Calculated properties

With evGW0@r²SCAN, we obtain for PbZrO3 in Pbam a calculated band gap of 3.81 eV.
With DFT-PBEsol, we obtain for tetragonal Hf3FeIr2 in P4/mmm (biaxial ε_∥ = -2.4%, (001) plane) (remark: doubtful) a density of states within about 0.2 eV of the Fermi level of 0.886 states/eV per atom.
With DFT-r2SCAN, we obtain for monoclinic Nb8Co4SnSb3 in Cm (-3.6% biaxial strain in (100), no Poisson relaxation) a density of states within about 0.4 eV of the Fermi level of 0.810 states/eV per atom, an energy relative to the unstrained cell of 57.87 meV/atom and a mean in-plane stress, positive in tension of -15.50 GPa.
With PET-OMAD-S (machine-learned potential), we obtain for CsPdC2N2Br in I4/mmm (at 8 GPa) a volume of 19.3 Å³/atom.
Calculations on Pt5Ni in P4/mmm (spins alternating (001) planes) with HISS (remark: doubtful) yield a magnetic moment of 0.38 μB/atom.
With PET-MAD-S 1.6 (machine-learned potential), we obtain for monoclinic SnGe5S2Se4 in C2/m a volume of 23.4 Å³/atom.
Calculations on cubic silver arsenate (Ag3AsO4) in P-43n (at a pressure of 8 GPa) with DFT-r2SCAN yield a density of states within about 0.4 eV of the Fermi level of 0.248 states/eV per atom.
With DFT-HSE06, we obtain for UGe2 in Cmmm (remark: doubtful: it includes the strain energy of another functional's geometry) a formation energy of -0.52 eV/atom. As measured, UGe2 (Cmmm) has a formation enthalpy of -20.9 kcal/mol (298 K).